With PBE, we obtain for Li2AgTl [Fm-3m] a theoretical band gap of 0.00 eV.